Simulation summary

When ZrS2Br2 (C2/m) (-1% biaxial strain in the (001) plane) is calculated with DFT-LDA, the calculated band gap is 1.33 eV.

We ran DFT-LDA on MgAs₂O₆ (P-31m) and found that its calculated band gap is 3.39 eV.

We ran HSE06+D3(BJ) on Mo2S3Te (Pm) and found that its volume is 18.3 Å³/atom.

We ran HSE on PbSiO4 (P2/c) (on the lattice of SnSiO4) and found that its calculated band gap is 3.03 eV.

When LaYCu₄ (F-43m) is calculated with SevenNet-0 (machine-learned potential), the formation energy is -0.14 eV/atom.

We ran GGA-PBEsol on Zn₃Ta₂O₈ (Cmce) and found that its formation energy is -2.12 eV/atom.

We ran HSE on Al₂GeTe (I-42d) (remark: doubtful) and found that its mean electron effective mass is 0.33 m_e.

We ran HSE on K3RbS2 (P-4m2) (at 0.5 GPa) and found that its calculated band gap is 3.16 eV.